Calculated properties

At the r2SCAN+rVV10 level, β-Si3N4(0001) with 6.0 NH2 and 6.0 NH per nm², after replacing 6.0 NH2 per nm² by Cl (1.50 nm² cell) (remark: from a provisional projection) shows an ICOHP_avg,before of retained Si–N back bonds for surface Si that ends up bonded to 1 added Cl of -8.21 eV and a ⟨ICOHP⟩ of intact Si–N backbonds, after modification, surface Si with 1 added Cl of -8.18 eV.